## SnGaMg4 [P4/mmm, No. 123], (101) surface, 15.2 Å thick
HSE06 hybrid DFT results
work function φ: 3.69 eV

## Sn5Se7 [C2/m, No. 12], bismuth-on-tin substitution (site 3 of 3), 10% Bi-doped
r2SCAN meta-GGA results
mean density of states in a window of roughly ±0.4 eV centred on EF: 0.262 states/eV per atom

## Ta2AlScO8 [P2/m, No. 10], mercury-on-aluminum substitution, 1 in every 4 substituted
r2SCAN+D3(BJ)-ATM results
net spin magnetisation per cell: 1 Bohr magnetons
maximum local spin moment: 0.223 Bohr magnetons

## Bi2Ba2S5 [C2/m, No. 12], neutral interstitial hydrogen atom, 36-atom supercell, referenced to the pure elements
SevenNet-l3i5 (machine-learned potential) results
formation enthalpy: 0.23 eV

## La5Pt2Sn [Fmmm], neutral Sn-on-Pt antisite (site 2 of 2), 32-atom cell, from the pure elements
mBEEF results
remark: doubtful: it includes the strain energy of another functional's geometry
formation enthalpy: 1.01 eV

## Mo6Ta2Ti [P-31m, No. 162], (10-10) surface, 13.3 Å thick
r2SCAN+SOC results
remark: doubtful: it includes the strain energy of another functional's geometry
surface formation energy: 2.90 J m⁻²

## CuRuO4 [Pnc2, No. 30], titanium-on-ruthenium substitution, 1 in every 4 substituted
r2SCAN meta-GGA results
remark: doubtful
maximum local spin moment: 1.140 Bohr magnetons

## A15 chromium, yttrium substitutional (12-fold site), 1 in every 32 substituted
revTPSS results
remark: doubtful: it includes the strain energy of another functional's geometry
substitution energy: 4.52 eV